DFT results

DFT-HSE06 gives NaSrSb (Pnma) a computed direct band gap of 1.75 eV.
r2SCAN+rVV10 gives F<sub>4</sub>In<sub>2</sub>OTi (No. 62) a mean atomic volume of 16.0 Å³ per atom.
a learned potential, at 300 K with vibrations, on a structure that the potential relaxed and DFT didn't gives Y3Rh (Pnma) a vibrationally corrected equilibrium volume at 300 K (machine learning interatomic potential) of 26.90 Å³ per atom.
DFT-r2SCAN predicts that Li2TiF6 (P42/mnm) has a G-modulus of 33 GPa and a Young's modulus E of 83 GPa.